Simulation summary

r2SCAN run on monoclinic Cu2S2SiTe2Zn (C2, monoclinic) finished: rms displacement u_rms of Si along [100] at T = 298 K = 0.087 angstrom, b-axis RMS displacement of Si at 298 K = 0.088 angstrom, root-mean-square displacement of silicon along the c axis at 298 K = 0.088 angstrom, rms displacement u_rms of Te along [100] at T = 298 K = 0.094 angstrom, b-axis RMS displacement of Te at 298 K = 0.093 angstrom, root-mean-square displacement of tellurium along the c axis at 298 K = 0.093 angstrom
r2SCAN shifted to the HSE06 gap run on beta-N3Na finished: Abbe number Vd = 31
r2SCAN run on orthorhombic Al5Ir2La (Immm, orthorhombic), 193Ir Mössbauer spectrum finished: Ir quadrupole splitting = -0.07 mm/s
r2SCAN run on tetragonal Ca2IrPd3Sb4 (P-4m2, tetragonal) finished: EFG Vzz (Ir) = -8.37 ×10²¹ V/m², EFG asymmetry (Ir) = 0.00
r2SCAN run on SrIrPdAl2 (P4/nmm) finished: EFG Vzz (Ir) = -11.2 ×10²¹ V/m², EFG asymmetry (Ir) = 0.00
r2SCAN+rVV10 with HSE06 band edges run on wurtzite CdSe (P63mc), Gd on Cd's site, in the growth that favours it most (remark: further charges may be stable) finished: E_form at the VBM (q = +1) = -0.35 eV, E_form at the VBM (q = 0) = 1.21 eV
r2SCAN+rVV10 shifted to the HSE06 gap run on triclinic C18H8B2N4O4 (P-1, triclinic) finished: direct optical absorption coefficient α at λ = 589 nm = 5.0 per μm
r2SCAN run on TiV2AuN (P4/mmm) finished: EFG Vzz (Au) = 1.73 ×10²¹ V/m², EFG asymmetry (Au) = 0.22, magnitude of CQ(Au) = 22.8 MHz, highest nuclear quadrupole resonance frequency of gold = 11.5 MHz